Formula & Symmetry & Case & Method & Remark & Result \\
\hline
CuPdPt2O6 & Cmmm & - & r2SCAN & elastically unstable & elastic constant (C44) -44.8 GPa \\
Sc6FeIn2 & P-62m & - & r2SCAN & - & Curie temperature 448 K \\
Ni15IrZn4 & P4/mmm & - & r2SCAN with spin–orbit coupling & - & orbital moments (spins along c, Ir) 0.094 μB; orbital moments (spins along a, Ir) 0.127 μB \\
a-Ni60Zr29Ti11 & - & - & r2SCAN & a learned potential made the glass; the density missed its lab check & mean coordination by solid-angle shells 12.010; mean bond length by solid-angle shells 2.73 Å \\
SrY & P4/nmm & - & r2SCAN & - & band centre from the Fermi level (filled shells, Y 4d) -0.70 eV \\
TaN/BP(110) stack & - & - & r2SCAN & - & interface energy 0.66 J/m² \\
hafnium silicon telluride & P4/nmm & - & r2SCAN with spin–orbit coupling & The undoped crystal's own electrons and holes change the coefficient by 10 μV/K or more up to 10²¹ per cm³ at 300 K, up to 10²¹ at 600 K and up to 10²¹ at 900 K, and the second set's often at heavier doping and lower temperature too. Those values, of which some even have their sign reversed, hang on the overlap, and on giving electrons and holes the same relaxation time. r2SCAN can close a real gap. HSE06 gives these bands no gap & undoped Seebeck coefficient (600 K) -4 μV/K \\
Y2CuInS4 & Cmcm & - & HSE06 with spin–orbit coupling & - & undoped conductivity over relaxation time (a, 600 K) 1.6e-05 ×10¹⁸ per Ω m s; undoped conductivity over relaxation time (b, 600 K) 9.1e-06 ×10¹⁸ per Ω m s; undoped conductivity over relaxation time (c, 600 K) 2.4e-06 ×10¹⁸ per Ω m s \\
ScPaMoO6 & P-31c & - & r2SCAN & - & Curie temperature 42 K; mean field temperature 55 K; Curie Weiss temperature 55 K; spin wave stiffness 59 meV Å²; exchange stiffness 0.41 pJ/m \\
Nb2IrSe6 & C2/m & - & r2SCAN+rVV10 & - & field gradient Vzz (Ir) 8.32 ×10²¹ V/m²; field gradient's asymmetry (Ir) 0.57; quadrupole coupling size (Ir) 164 MHz; highest NQR line (Ir) 86.5 MHz \\
YNb2Ir2 & I4/mmm & - & r2SCAN & - & field gradient Vzz (Ir) -19.5 ×10²¹ V/m²; field gradient's asymmetry (Ir) 0.00; quadrupole coupling size (Ir) 385 MHz; highest NQR line (Ir) 192 MHz \\
RbAuI2Br & C2/m & - & r2SCAN+rVV10 shifted to the HSE06 gap & - & refractive index at 589 nm 1.56 \\
SnS/BiITe vdW heterojunction & - & - & r2SCAN+rVV10 with HSE06 band edges & - & electron barrier from the lower sheet into the upper 1.740 eV \\
Bi2Fe2Al2O9 & Pbam & configurationally random alloy & r2SCAN+U & - & net spin moment 0.00 μB/atom \\
KNiAl2(PO4)3·2H2O & C2/c & at 300 K & r2SCAN+U & - & frequency below which heat is carried in 100 nm grains (50%) 93 cm-1 \\
La4Ir2Au & Pnma & Mössbauer signal from 197Au nuclei & r2SCAN & - & quadrupole splitting (Au) 0.54 mm/s; field gradient Vzz (Au) 5.13 ×10²¹ V/m²; field gradient's asymmetry (Au) 0.07 \\